Simulation summary

compound, symmetry, case, method, remark, result
cubic In4ZnCdO8, F-43m, "neutral interstitial indium, 28-atom supercell", rSCAN, -, theoretical width of the largest electronic gap close to E_F 0.799 eV; theoretical energy gap between occupied and unoccupied states 0.000 eV
tetragonal Al3NiRu, I4mm, -, PBEsol, -, lattice parameter a 3.056 Å; c lattice constant 13.95 Å; density ρ 6.139 g/cm3; mean nearest-neighbor separation 2.509 Å; closest atom–atom distance 2.469 Å
rhombohedral Bi2FeSe4, R-3m, -, MACE-MPA-0 (machine-learned potential), doubtful: it includes the strain energy of another functional's geometry, heat of formation -0.2 eV per atom
hexagonal GaInSeTe, P-6m2, "substitutional silicon impurity at the gallium site, 1 in every 8, with -0.5% equibiaxial strain parallel to (0001) in the ordered crystal's frame", PBE+D3(BJ), doubtful, total spin magnetic moment of the cell 0.222 Bohr magnetons; maximum spin magnetic moment on a single atom 0.022 Bohr magnetons
cubic perovskite CaRbF3, -, "neutral rubidium vacancy defect, 40-atom supercell", HSE06, doubtful: the cell's symmetry or starting geometry may have kept it from a lower structure, maximum spin magnetic moment on a single atom 0.057 Bohr magnetons
cubic Cd8Te6SeS, F-43m, -, PET-OMAD-S (machine-learned potential), -, bulk elastic modulus 43 GPa
NaCl-type HfC(001) surface, -, thickness t = 4.6 Å, LDA, -, density of states within about 0.2 eV of the Fermi energy 0.132 states/eV per atom
monoclinic AlGa2N3, Cm, "neutral interstitial aluminum, 36-atom supercell", PBEsol, -, max. displacement of host atoms 1.171 Å